ordered Cd0.625Zn0.375S0.5Se0.5 [Cm] | MACE-MPA-0 (machine-learned potential) | bulk modulus: 48 GPa
H6 Si1 Zn1 [Imma] | PBE | lattice constant a: 6.364 Å | lattice constant b: 6.426 Å | lattice constant c: 9.340 Å
ordered Sc0.5Al0.5N [P4/mmm] | HSE06 | calculated band gap: 1.82 eV
wurtzite MgSe(10-10) [P63mc], 7.3 Å thick layer | PBEsol | calculated band gap: 2.72 eV [measured: bulk MgSe (zinc blende, F-43m): band gap 4.05 eV (300 K)]
ordered Mg0.5Zn0.5O [C2/m] | r2SCAN | lattice constant a: 15.57 Å | lattice constant b: 2.998 Å | lattice constant c: 5.185 Å
Mo1 Si2, (001)-oriented slab, with a thickness of about 8 Å | PBE | work function: 4.43 eV
cubic InN(110), 10.6 Å thick layer | HSE06 | calculated band gap: 1.11 eV [measured: bulk InN (zincblende, F-43m): band gap 0.61 eV (direct)]
beta-Ge3N4 [P63/m], neutral vacant N site (site 2 of 2), 28-atom host supercell | PBEsol (remark: doubtful) | net spin moment of the cell: 0.388 μB | largest spin moment on one atom: 0.042 μB
Bi4 Gd3 La1 Pt4 [P-43m] | r2SCAN | net magnetic moment: 1.75 μB per atom
Ni3 Pt1 Si4 [Pm] | r2SCAN | volume: 12.7 Å³ per atom
Hf1 S4 Sn1 [C2/m], nanosheet, 3-layer | PBEsol | electron affinity: 6.46 eV
Ga2 In1 O6 Sc1 [Cm] | SevenNet-0 (machine-learned potential) | bulk modulus: 132 GPa
O7 Sc1 Si2 Y1 [C2], N substitutional on O (site 4 of 4), dopant: N, 14.3% | PBE+D2 | net spin moment of the cell: 1 μB | largest spin moment on one atom: 0.508 μB
2H-MoTe2, nanosheet, 2-layer | SCAN | ionization potential: 4.92 eV [measured: MoTe2 (P63/mmc): ionisation energy 4.9 eV ((0001) face, photoemission)]
Ga1 O3 Sc1 [Cm] | MACE-MPA-0 (machine-learned potential) | volume: 12.1 Å³ per atom
K3 Na1 O8 Se1 Te1 [P3m1] | PBEsol (remark: doubtful) | hole mass (harmonic mean over directions): 3.573 m_e
ordered Ga1.5Al0.5NP(010) [Cm], 7.0 Å thick layer | r2SCAN | surface energy: 0.91 J/m²
B1 N1, nanosheet | TPSS | electron affinity: 0.98 eV
Al2 In1 Sb3(11-20) [P3m1], 4.4 Å thick layer | PBEsol | surface energy: 0.47 J/m²
Ge2SiN4 [Cc], neutral Si vacancy, 28-atom cell, from the pure elements | LDA (remark: doubtful: it includes the strain energy of another functional's geometry) | formation energy: 10.55 eV
Cs2Pb2I5Br [I4/mmm] | PET-OMAD-S+D3(BJ) (machine-learned potential) | bulk modulus: 19 GPa
Ni1 Pd1 Si2(010) [Pmn21], 5.4 Å thick layer | vdW-DF | density of states within about 0.2 eV of the Fermi level: 0.720 states/eV per atom
As2 In3 P1(11-20) [P3m1], 8.6 Å thick layer | PET-MAD-S 1.6 (machine-learned potential) | surface energy: 0.60 J/m²
As1 B1 [P63/mmc], nanosheet, 1-layer | rev-vdW-DF2 | mean electron effective mass: 0.16 electron masses